Computed values

formula; space group; case; functional; remark; result; measured
ordered Cu2Cd0.5Hg0.5Cl4; Amm2; -; DFT-r2SCAN; -; hole effective mass (harmonic mean over directions) 1.108 m₀; -
Pb2BiTaO6; C2/m; (100) biaxial strain, ε = -3%; DFT-PBEsol; -; "hole effective mass (harmonic mean over directions) 0.485 m₀; strain energy 23.39 meV atom⁻¹; average in-plane stress (σ_xx + σ_yy)/2 (tensile > 0) -8.381 GPa"; -
NaIF6; R-3m; -; DFT-r2SCAN; -; "hole effective mass (harmonic mean over directions) 3.681 m₀; median ħω of optical transitions 8.165 eV"; -
MgPb2SSe2; Cmc21; -; DFT-PBEsol; -; hole effective mass (harmonic mean over directions) 0.202 m₀; -
SeO2; C2/c; -; rMS-RPBEl; -; hole effective mass (harmonic mean over directions) 1.643 m₀; -
Al4CO4; Cmc21; -; DFT-HSE06; doubtful; hole effective mass (harmonic mean over directions) 5.338 m₀; -
Pb2CdS3; I4/mmm; -; MVS; -; hole effective mass (harmonic mean over directions) 0.299 m₀; -
Pb4H8N2S2; C2/c; -; r2SCAN+rVV10+SOC; doubtful; hole effective mass (harmonic mean over directions) 0.638 m₀; -
open-framework Si (Si24); Cmcm; +1.6% uniaxial strain along [001], other dimensions held; DFT (LDA); -; hole effective mass (harmonic mean over directions) 0.292 m₀; unstrained Si (Fd-3m): hole mass 0.537 m_e
Ne; P63/mmc; -; rVV10; doubtful: two programs disagree under rVV10; hole effective mass (harmonic mean over directions) 6.059 m₀; -
ZnN6; C2; at a pressure of 6 GPa; DFT-PBEsol; doubtful; hole effective mass (harmonic mean over directions) 2.898 m₀; -
3R-AgInO2; -; (11-20) biaxial strain, ε = -3%; GLLB-SC; -; hole effective mass (harmonic mean over directions) 0.923 m₀; -
PbSnS2; Amm2; +0.5% biaxial strain in the (001) plane; DFT (LDA); doubtful; hole effective mass (harmonic mean over directions) 0.156 m₀; -
Zn2SO4; P2/c; -; DFT-r2SCAN; -; hole effective mass (harmonic mean over directions) 0.692 m₀; -
Ga7N2P5; I-4m2; uniaxially strained by +2.25% along [001], zero transverse strain; DFT-PBEsol; doubtful: the gap is so narrow that the bands may be inverted; hole effective mass (harmonic mean over directions) 0.124 m₀; -
Sn3PtS7Te; R3m; uniaxial [0001] strain of +3%; DFT-PBEsol; -; "hole effective mass (harmonic mean over directions) 0.814 m₀; strain energy 5.905 meV atom⁻¹; uniaxial stress (tension positive) 2.709 GPa"; -